First-principles data

r2SCAN meta-GGA run on NiPt2Cu (P4/mmm) finished: avg. Bader vol. (Ni) = 10.1 Å³, avg. Bader vol. (Pt) = 16.6 Å³, avg. Bader vol. (Cu) = 9.9 Å³
r2SCAN meta-GGA run on Zr3Ru2Zn (P4/mmm) finished: avg. Bader vol. (Zr) = 14.1 Å³, avg. Bader vol. (Ru) = 22.2 Å³, avg. Bader vol. (Zn) = 19.3 Å³
r2SCAN+U run on Ni4B2S6O25 (P-3) finished: avg. Bader vol. (Ni) = 8.9 Å³, avg. Bader vol. (B) = 1.1 Å³, avg. Bader vol. (S) = 3.4 Å³, avg. Bader vol. (O) = 14.0 Å³
r2SCAN meta-GGA run on YMg2Ir (Pnma) finished: avg. Bader vol. (Y) = 18.2 Å³, avg. Bader vol. (Mg) = 9.1 Å³, avg. Bader vol. (Ir) = 48.9 Å³
r2SCAN+rVV10 run on Y8GaGe3Te4 (R-3m) finished: avg. Bader vol. (Y) = 16.8 Å³, avg. Bader vol. (Ga) = 35.1 Å³, avg. Bader vol. (Ge) = 35.8 Å³, avg. Bader vol. (Te) = 40.4 Å³
r2SCAN+rVV10 run on Rb2MnPo2S6 (P63/mcm) finished: avg. Bader vol. (Rb) = 28.3 Å³, avg. Bader vol. (Mn) = 11.9 Å³, avg. Bader vol. (Po) = 20.8 Å³, avg. Bader vol. (S) = 31.3 Å³
r2SCAN meta-GGA run on SrCuAu4Sn2 (R-3m) finished: avg. Bader vol. (Sr) = 19.8 Å³, avg. Bader vol. (Cu) = 11.8 Å³, avg. Bader vol. (Au) = 24.8 Å³, avg. Bader vol. (Sn) = 21.8 Å³
r2SCAN+rVV10 run on K2AcBiS4 (P2/m) finished: avg. Bader vol. (K) = 21.4 Å³, avg. Bader vol. (Bi) = 23.0 Å³, avg. Bader vol. (Ac) = 24.6 Å³, avg. Bader vol. (S) = 34.9 Å³
r2SCAN meta-GGA run on Ir2Si (Pnma) finished: avg. Bader vol. (Ir) = 16.5 Å³, avg. Bader vol. (Si) = 7.4 Å³
r2SCAN meta-GGA run on YAl3Ge3 (R-3) finished: avg. Bader vol. (Y) = 16.2 Å³, avg. Bader vol. (Al) = 9.1 Å³, avg. Bader vol. (Ge) = 36.6 Å³
r2SCAN meta-GGA run on Zr2CoZn (P4/mmm) finished: avg. Bader vol. (Zr) = 15.8 Å³, avg. Bader vol. (Co) = 18.9 Å³, avg. Bader vol. (Zn) = 19.6 Å³
r2SCAN meta-GGA run on MnCu7 (Fm-3m) finished: avg. Bader vol. (Mn) = 11.0 Å³, avg. Bader vol. (Cu) = 12.0 Å³
r2SCAN+U+rVV10 run on FeSn2(BO3)2 (C2/m) finished: avg. Bader vol. (Fe) = 10.0 Å³, avg. Bader vol. (Sn) = 22.6 Å³, avg. Bader vol. (B) = 1.5 Å³, avg. Bader vol. (O) = 13.8 Å³
r2SCAN+rVV10 run on K3BiNp2Se6 (C2/m) finished: avg. Bader vol. (K) = 21.5 Å³, avg. Bader vol. (Bi) = 24.1 Å³, avg. Bader vol. (Np) = 22.5 Å³, avg. Bader vol. (Se) = 38.3 Å³
r2SCAN+rVV10 run on Nb3SI4Br3 (P3m1) finished: avg. Bader vol. (Nb) = 14.5 Å³, avg. Bader vol. (S) = 26.1 Å³, avg. Bader vol. (I) = 38.0 Å³, avg. Bader vol. (Br) = 31.3 Å³
r2SCAN meta-GGA run on Zr3MnCo7Ir (R3m) finished: avg. Bader vol. (Zr) = 13.4 Å³, avg. Bader vol. (Mn) = 12.6 Å³, avg. Bader vol. (Co) = 13.4 Å³, avg. Bader vol. (Ir) = 20.3 Å³
r2SCAN+rVV10 run on Cs2TlBr3 (C2/m) finished: avg. Bader vol. (Cs) = 40.2 Å³, avg. Bader vol. (Tl) = 35.0 Å³, avg. Bader vol. (Br) = 45.3 Å³
r2SCAN+rVV10 run on C22H18N4O6 (P-1) finished: avg. Bader vol. (C) = 9.5 Å³, avg. Bader vol. (H) = 5.0 Å³, avg. Bader vol. (O) = 16.6 Å³, avg. Bader vol. (N) = 14.2 Å³
r2SCAN meta-GGA run on CaSc2PaS6 (R3) finished: avg. Bader vol. (Ca) = 13.9 Å³, avg. Bader vol. (Sc) = 10.3 Å³, avg. Bader vol. (Pa) = 20.9 Å³, avg. Bader vol. (S) = 30.1 Å³
r2SCAN meta-GGA run on MnAu2 (Cmcm) finished: avg. Bader vol. (Mn) = 11.3 Å³, avg. Bader vol. (Au) = 19.6 Å³
r2SCAN meta-GGA run on TbPS4 (I41/acd) finished: avg. Bader vol. (Tb) = 16.5 Å³, avg. Bader vol. (P) = 9.9 Å³, avg. Bader vol. (S) = 27.9 Å³
r2SCAN meta-GGA run on Ti6MoCo5 (Immm) finished: avg. Bader vol. (Ti) = 10.0 Å³, avg. Bader vol. (Mo) = 19.9 Å³, avg. Bader vol. (Co) = 16.9 Å³
r2SCAN meta-GGA run on MgNbRuIn (F-43m) finished: avg. Bader vol. (Mg) = 5.4 Å³, avg. Bader vol. (Nb) = 17.8 Å³, avg. Bader vol. (Ru) = 23.5 Å³, avg. Bader vol. (In) = 20.7 Å³
r2SCAN meta-GGA run on Sm3Co2Ge3 (Cmcm) finished: avg. Bader vol. (Sm) = 19.4 Å³, avg. Bader vol. (Co) = 16.5 Å³, avg. Bader vol. (Ge) = 23.2 Å³